Ag₃PO₄ (P3̄m1) by an optimally tuned hybrid (PBE-based, with a spin-orbit correction) → calculated excess of the least direct gap over the band gap, by the optimally tuned hybrid 0.75 eV
monoclinic Li₂TiO₃ by an optimally tuned hybrid (PBE-based) → calculated excess of the least direct gap over the band gap, by the optimally tuned hybrid 0.20 eV, tuned share of exact exchange at short range 24.9 %, spread of the Wannier function that it's tuned on 1.04 Å²
MgCN₂ (R3̄m) by an optimally tuned hybrid (PBE-based) → calculated excess of the least direct gap over the band gap, by the optimally tuned hybrid 0.80 eV, tuned share of exact exchange at short range 36.4 %, spread of the Wannier function that it's tuned on 3.23 Å²
Ta2O5 (Pnma) by an optimally tuned hybrid (PBE-based, with a spin-orbit correction) → calculated excess of the least direct gap over the band gap, by the optimally tuned hybrid 0.00 eV
SrZrTeO6 (P312) by an optimally tuned hybrid (PBE-based, with a spin-orbit correction) → calculated excess of the least direct gap over the band gap, by the optimally tuned hybrid 0.07 eV
K₂Ti₂O₅ (C2/m) by an optimally tuned hybrid (PBE-based) → calculated excess of the least direct gap over the band gap, by the optimally tuned hybrid 0.02 eV, tuned share of exact exchange at short range 24.8 %, spread of the Wannier function that it's tuned on 1.12 Å²
Y₂O₂(O₂) (C2/m) by an optimally tuned hybrid (PBE-based, with a spin-orbit correction) → calculated excess of the least direct gap over the band gap, by the optimally tuned hybrid 0.15 eV
spinel ZnIn₂O₄ by an optimally tuned hybrid (PBE-based, with a spin-orbit correction) → calculated excess of the least direct gap over the band gap, by the optimally tuned hybrid 0.02 eV
Cd₂PtO₄ (Pbam) by an optimally tuned hybrid (PBE-based, with a spin-orbit correction) → calculated excess of the least direct gap over the band gap, by the optimally tuned hybrid 0.10 eV
Ag₂Ga₂Te₃S (C2) by an optimally tuned hybrid (PBE-based, with a spin-orbit correction) → calculated excess of the least direct gap over the band gap, by the optimally tuned hybrid 0.00 eV
zincblende CuCl by an optimally tuned hybrid (PBE-based, with a spin-orbit correction) → calculated excess of the least direct gap over the band gap, by the optimally tuned hybrid 0.00 eV